Computed values

[r²SCAN] initially adsorbate-free TiN(100) slab with O added at an areal density of 8.4 nm⁻², recoil ejection of TiO from the surface, kick along the outward normal to the group TiO as a whole with ligands that it shared with its neighbours, which has 1 Ti-N, 3 Ti-O and 1 O-Ti bonds to the surface and whose Ti lies 0.25 Å below the highest atom, 0.71 nm² cell at 0 K (remark: not checked against measurements): single-point removal energy of neutral TiO with no geometry optimization = 15.69 eV